First-principles data

Ta3VO10 (Pm), (001) biaxial strain, ε = -0.8% | r2SCAN | theoretical band gap 1.73 eV
FeCo2PtNi4 (P4mm) | PBEsol | theoretical band gap 0.00 eV
Ba3WS6 (Fm-3m), under 1.5 GPa | B3LYP | theoretical band gap 1.09 eV
monoclinic LiYO2 (P21/c) | HSE06@PBE | theoretical band gap 5.73 eV
ordered In0.5Ga0.5P (Pmn21) | HSE06@PBE | theoretical band gap 1.78 eV [measured: In0.5Ga0.5P (phase not stated): band gap = 1.8 eV]
RuMoN2 (R-3m) | r2SCAN+rVV10 | theoretical band gap 0.00 eV
W3MoS2Se6 (Pm), +1.5% uniaxial strain along [010] | optB88-vdW | theoretical band gap 0.84 eV
LaNi4Cu (P-6m2), +1.5% uniaxial deformation along [0001] | PBE | theoretical band gap 0.00 eV [measured: unstrained LaNi4Cu (Haucke compound, P6/mmm): band gap = 0 eV (a metal, no gap)]
CuAu-I-type GaSb0.5As0.5 | r2SCAN | theoretical band gap 0.26 eV [measured: GaSb0.5As0.5 (alloy, F-43m): band gap = 0.81 eV]
2H-gallium(III) arsenide, (0001) biaxial strain, ε = -0.75% | PBEsol | theoretical band gap 0.43 eV [measured: GaAs (phase not stated): band gap = 1.43 eV (low-temperature grown)]
BaCuGaP2 (I-4m2), +2.25% shear, axes [100] and [001] | PBE | theoretical band gap 0.00 eV
beta-magnesium diphosphate | LAK | theoretical band gap 6.36 eV